Crystal & Case & Theory & Remark & Segregation energy from a substitutional site in bulk Rh (negative if bound) [eV] \\
\hline
Mn segregated at the Σ9 (221)[1$\bar{1}$0] symmetric tilt grain boundary in fcc Rh & on a Rh site at a distance of 2.4 Å from the grain boundary plane, 1 solute atom per 0.87 nm² of boundary & r2SCAN meta-GGA & this method missed its lab check & 0.02 \\